First-principles data

GGA-PBEsol gives AlBN2 (P3m1, trigonal) (+2.4% [0001] uniaxial strain, lateral dimensions fixed) (remark: without LO-TO splitting) a highest Γ-point phonon frequency of 969 cm^-1.
revPBE gives NiPb2 (Pnnm, orthorhombic) (cell parameters taken from NiSb2) a theoretical band gap Eg of 0.00 eV.
PBE+D3(BJ) gives In4SeS3 (P3m1, trigonal) a K0 of 29 GPa.
PBE+D4 predicts that wurtzite AlSb (P6_3mc, hexagonal) (biaxial ε∥ = +1.2%, (0001) plane) has a strain-induced change in total energy of 3.160 meV per atom and an avg. in-plane stress (+ = tension) of 1.411 GPa.
LDA gives MgCd2ZnO4 (R3m, rhombohedral) (remark: doubtful: the gap is so narrow that the bands may be inverted) a harmonic mean of the directional hole effective masses of 0.186 m_e.
PBE+D3(BJ) gives As3Al2B3N8 (Pmm2, orthorhombic) a mean atomic volume of 11.5 Å³/atom.
SevenNet-0 (machine-learned potential) gives CuCd2ZnO4 (Pm, monoclinic) a lowest Γ-point phonon frequency excluding acoustic modes (imaginary reported as negative) of 54.75 cm^-1.
r2SCAN+rVV10 gives Sn3Si4C3Ge4 (R3m, rhombohedral) (under an applied pressure of 2 GPa) a mean atomic volume of 17.7 Å³/atom.